r2SCAN predicts that the (010) facet of monoclinic SnGe2SeTe2 in Cm (6.3 Å thin film) has a valence band maximum below the vacuum level of 4.74 eV. r2SCAN predicts that the (100) facet of orthorhombic ordered Zr0.5Ti0.5O2 in Pmn21 (5.8 Å thin film) has a valence band maximum below the vacuum level of 7.88 eV. LDA gives a sheet of GeBi2Te4 in R-3m (2 layers) a valence band maximum below the vacuum level of 5.15 eV. Experiment gives SiO2 (amorphous) an ionisation energy of 9.4 eV. PBE+D3 gives the (100) facet of stishovite (SiO2) in P42/mnm (10.6 Å thin film) a valence band maximum below the vacuum level of 8.57 eV. PBEsol predicts that the (001) facet of Ge (14.4 Å film with H-terminated surfaces) has a valence band maximum below the vacuum level of 4.52 eV. PBEsol gives the (001) surface of CoSbS in Pbca (11.5 Å film) a valence band maximum below the vacuum level of 4.68 eV. LDA gives the (001) facet of Si (5.4 Å film with H-terminated surfaces) a valence band maximum below the vacuum level of 5.49 eV. HSE06@PBE gives the (110) facet of monoclinic ordered Si0.5Ge0.5 in C2/c (9.9 Å film with H-terminated surfaces) a valence band maximum below the vacuum level of 5.11 eV. LDA gives the (100) surface of ScInO3 in C2/m (17.3 Å film) a valence band maximum below the vacuum level of 7.10 eV. LDA gives the (100) facet of tetragonal GeSc2Te4 in I-4m2 (5.9 Å thin film) a valence band maximum below the vacuum level of 5.28 eV. PBEsol predicts that the (100) facet of orthorhombic TiGeO4 in Cmmm (6.4 Å thin film) has a valence band maximum below the vacuum level of 7.81 eV. PBE predicts that the (100) surface of Zn2CdS3 in Cmc21 (5.9 Å film) has a valence band maximum below the vacuum level of 6.40 eV. PBEsol gives the (11-20) facet of rhombohedral ZrSiC2 in R3m (9.9 Å thin film) a valence band maximum below the vacuum level of 3.65 eV. PBE gives the (11-20) facet of rhombohedral ordered AlP0.6As0.4 in R3m (7.9 Å thin film) a valence band maximum below the vacuum level of 5.55 eV. PBE+D4 gives the (10-10) surface of KTlCl2 in P-3m1 (3.7 Å film) a valence band maximum below the vacuum level of 5.73 eV. HSE06 predicts that the (11-20) surface of KCaCO3F in P-6m2 (12.9 Å film) has a valence band maximum below the vacuum level of 7.02 eV.